RPBE gives Pb substituting for Sr in BaSrTi2O6 (P4mm) (1 in 4) (remark: doubtful: it includes the strain energy of another functional's geometry) a substitution energy of 4.39 eV.
PBE gives a substitutional manganese impurity at the vanadium site (Mn_V) in C₂N₃Nb₄V (P-6m2) (1/4 substitution) a substitution energy of 0.51 eV.
PW91 gives a substitutional arsenic impurity at the tellurium site (As_Te) in ordered Cd₀.₇₅Zn₀.₂₅Te (P-43m) (1/16 substitution) (remark: doubtful: it includes the strain energy of another functional's geometry) a substitution energy of 1.21 eV.
vdW-DF-cx gives a substitutional lead impurity at the antimony site (Pb_Sb) (next to 2 S, 1 Se and 3 Te) in SSb₂SeTe (P2/m) (1/16 substitution) (remark: doubtful: it includes the strain energy of another functional's geometry) a substitution energy of -0.40 eV.
r²SCAN+rVV10 predicts that a substitutional zinc impurity at the gallium site (Zn_Ga) (6-fold site) in ordered In₀.₅Ga₀.₅Sb (Cm) (1/8 substitution) (remark: doubtful: it includes the strain energy of another functional's geometry) has a substitution energy of 0.10 eV.
rSCAN predicts that P substituting for N (site 2 of 2) in ScAl5N6 (C2/m) (1 in 18) (remark: doubtful: it includes the strain energy of another functional's geometry) has a substitution energy of 5.68 eV.
AM05 predicts that a substitutional lead impurity at the antimony site (Pb_Sb) (site 1 of 2) in GeS₄Sb₂ (R3m) (1/8 substitution) (remark: doubtful: it includes the strain energy of another functional's geometry) has a substitution energy of -0.44 eV.
PET-MAD-S 1.6 (machine-learned potential) gives Si substituting for As in Ag3AsS4 (P-43m) (1 in 4) a substitution energy of -2.10 eV.
MACE-MPA-0 (machine-learned potential) gives a substitutional indium impurity at the tin site (In_Sn) (site 2 of 2) in HfO₈Sn₃ (P2/m) (1/6 substitution) a substitution energy of 1.67 eV.
PBEsol predicts that a substitutional arsenic impurity at the germanium site (As_Ge) (next to 4 Si) in ordered Sn₀.₁Si₀.₄Ge₀.₅ (Cm) (1/15 substitution) has a substitution energy of 0.61 eV.
PBEsol predicts that a substitutional arsenic impurity at the tellurium site (As_Te) in wurtzite beryllium telluride (1/18 substitution) has a substitution energy of 1.14 eV.
r2SCAN predicts that a substitutional zinc impurity at the cadmium site (Zn_Cd) in ordered Cd₀.₅Hg₀.₅S (P-4m2) (1/8 substitution) has a substitution energy of -0.29 eV.
LDA predicts that W substituting for Ta in TaVC2 (R-3m) (1 in 7) (remark: doubtful: it includes the strain energy of another functional's geometry) has a substitution energy of 1.53 eV.
MACE-MPA-0 (machine-learned potential) gives a substitutional sulfur impurity at the bromine site (S_Br) in BBrN₂Sr₂ (R-3m) (1/4 substitution) a substitution energy of 0.95 eV.
PET-MAD-S 1.6 (machine-learned potential) gives a substitutional gallium impurity at the silicon site (Ga_Si) (site 2 of 2) in C₂SiW (P3m1) (1/8 substitution) a substitution energy of 1.47 eV.
r2SCAN gives a substitutional vanadium impurity at the tantalum site in C₂SiTa (P3m1) (1/9 substitution) a substitution energy of -0.12 eV.
PBE gives a substitutional bismuth impurity at the hafnium site (Bi_Hf) in CHfNZr (P4/mmm) (1/8 substitution) a substitution energy of 6.92 eV.
r2SCAN predicts that a substitutional boron impurity at the carbon site (B_C) in CInMgZr (P-6m2) (1/8 substitution) has a substitution energy of 1.18 eV.
PET-OMAD-S (machine-learned potential) predicts that a substitutional sulfur impurity at the arsenic site (S_As) in AgAsIP (Pmm2) (1/8 substitution) has a substitution energy of -0.59 eV.
PET-OMAD-S (machine-learned potential) gives Se substituting for Sb in zinc-blende GaSb (F-43m) (1 in 16) a substitution energy of -0.50 eV.
r²SCAN+D3(BJ)-ATM gives a substitutional bromine impurity at the tellurium site (Br_Te) (site 2 of 2) in ordered MgS₀.₇₅Te₀.₂₅ (Pm) (1/4 substitution) (remark: doubtful: it includes the strain energy of another functional's geometry) a substitution energy of 0.58 eV.
r2SCAN gives a substitutional gallium impurity at the silicon site (Ga_Si) (site 6 of 7) in ordered Ge₀.₃Si₀.₇ (Cm) (1/21 substitution) (remark: doubtful: it includes the strain energy of another functional's geometry) a substitution energy of 0.54 eV.
LAK predicts that a substitutional lead impurity at the barium site (Pb_Ba) in cubic barium difluoride (1/8 substitution) (remark: doubtful: it includes the strain energy of another functional's geometry) has a substitution energy of 4.59 eV.
PBE gives a substitutional silicon impurity at the nitrogen site (Si_N) in wurtzite boron nitride (-0.75% biaxial strain in the (0001) plane, 1/18 doping) (remark: doubtful: it includes the strain energy of another functional's geometry) a substitution energy of 11.67 eV.